We ran optB88-vdW on CaCuZnGe2 in I-4m2 and found that its D(E) averaged from about 0.2 eV below to about 0.2 eV above EF is 0.203 states/eV per atom.

We ran r2SCAN meta-GGA on Hf2TiVO8 in Imm2 and found that its net magnetization is 0.1 Bohr magnetons per atom.

When TiZr3S6Se2 in R-3m is calculated with r2SCANh, the volume is 23 Å³/atom.

When Au4MnSe4 in I-42m is calculated with r2SCAN+rVV10, the D(E) averaged from about 0.2 eV below to about 0.2 eV above EF is 0.452 states/eV per atom, the spin polarization near the Fermi level is 31.61 % and the maximum spin magnetic moment on a single atom is 4.284 μ_B.

We ran r2SCAN+D3(BJ) on SnTeS4 in P-1 and found that its unit cell dimension a is 8.228 Å, its lattice parameter b is 8.264 Å, its lattice parameter c is 9.776 Å, its density ρ is 4.319 g/cc, its mean NN distance is 2.542 Å and its minimum first-shell distance around Te is 2.523 Å.

When B6NSb5 in Pmm2 is calculated with PET-OMat-S (machine-learned potential), the volume is 16 Å³/atom.

When Ca4ZnO5 in I4 (+1.5% biaxial strain in the (001) plane, other dimensions held) is calculated with HSE06+BSE, the refractive index at 589 nm including excitonic effects is 2.064.

When Hg2Cd3Se4Te in Imm2 (-2% biaxial strain in the (100) plane) is calculated with SOGGA11, the volume is 32 Å³/atom.

When Sn3Si6C in Imm2 is calculated with WC (remark: doubtful: it includes the strain energy of another functional's geometry), the E_f is 0.4 eV/atom.

When InTlF6 in R-3 is calculated with DFT-LDA (remark: doubtful: it relaxed to a cell whose proportions differ from the given one's by over 8%), the volume is 14 Å³/atom.

We ran rev-vdW-DF2 on Sb2O3 in Cmcm and found that its relative energy vs. the Pccn polymorph is 274.5 meV/atom.

When CaPbAg4Ge2S8 in P222 is calculated with PET-OMAD-S (machine-learned potential), the volume is 21 Å³/atom.

We ran HSE06 hybrid DFT on AgAlO2 in Pna21 (-0.5% biaxial strain in the (001) plane) and found that its lowest photon energy hν with α ≥ 10 μm⁻¹ is 4.999 eV, its optical reflectance for 589 nm light is 9.397 %, its refractive index at 589 nm is 1.884, its optical extinction coefficient at a wavelength of 589 nm is 0.000, its refractive index at 193 nm is 2.106 and its optical extinction coefficient at a wavelength of 193 nm is 0.476.

We ran r2SCAN meta-GGA on Ge5S7 in C2/m (remark: doubtful) and found that its D(E) averaged from about 0.4 eV below to about 0.4 eV above EF is 0.164 states/eV per atom.

We ran MEAM (force field) on MnFe3 in Pmma and found that its volume is 12 Å³/atom.

When ZrAgSi2 in P4/nmm is calculated with DFT (PBEsol), the c33 is 185.0 GPa, the c44 is 86.51 GPa, the ν_VRH is 0.252, the longitudinal wave speed cL in a polycrystal is 6.091 km s⁻¹, the shear sound speed (polycrystalline) is 3.510 km s⁻¹ and the θD from the mean sound velocity is 455.4 K.

When wurtzite BP in P63mc (+2.25% shear strain between [1-100] and [11-20]) is calculated with HSE06 hybrid DFT, the mean NN distance is 1.942 Å, the minimum first-shell distance around P is 1.942 Å and the maximum first-shell bond length around phosphorus is 1.973 Å.

We ran DD-r2SCANH on C28H30O2S2 in P-1 (P = 4 GPa) and found that its theoretical Eg^dir is 2.122 eV.

We ran r2SCAN meta-GGA on BaYCuTe3 in Cmcm and found that its theoretical Eg^dir is 1.133 eV.

We ran evGW0@r2SCAN on CdZn3S3Se in Cm (constrained to the MgZn3S3Se lattice) and found that its theoretical electronic band gap is 3.1 eV.

When Sn2CdBi2 in I4/mmm is calculated with PBEsol+SOC, the theoretical electronic band gap is 0.0 eV.

We ran rVV10 on C6H6S6 in P21/c and found that its hole effective mass (harmonic mean over directions) is 3.489 m0.

When La2InO2 in I4/mmm is calculated with HSE06 hybrid DFT, the volume is 25 Å³/atom.

We ran HSE06 hybrid DFT on MgLi2SnSe4 in I-4 and found that its electron band mass is 0.32 m0.

We ran DFT-LDA on FeGe2C6P6 in P-31m (remark: doubtful) and found that its electron band mass is 0.43 m0.

We ran SCAN on Ta7In in Cmmm (P = 3 GPa) and found that its D(E) averaged from about 0.2 eV below to about 0.2 eV above EF is 0.758 states/eV per atom.

We ran HSE06 hybrid DFT on ordered LiBr0.5I0.5 in P4/mmm and found that its E_f is -1.5 eV/atom.

When Mo4S2Se5Te in P3m1 is calculated with rev-vdW-DF2, the unit cell dimension a is 3.295 Å, the lattice parameter c is 25.97 Å, the density ρ is 6.599 g/cc and the mean NN distance is 2.526 Å.

When zinc-blende MgSe in F-43m is calculated with HSE06 hybrid DFT, the electron band mass is 0.20 m0.

When Sc4PtCo2Ga in R-3m is calculated with HSE06 hybrid DFT, the D(E) averaged from about 0.2 eV below to about 0.2 eV above EF is 0.390 states/eV per atom, the spin polarization near the Fermi level is 14.48 % and the maximum spin magnetic moment on a single atom is 1.843 μ_B.

We ran BEEF-vdW on cubic double perovskite Ba2LuBiO6 and found that its E_f is -2.5 eV/atom.

When Cd3Mg2Se4Te in Imm2 is calculated with PBE0-1/3, the theoretical Eg^dir is 2.855 eV.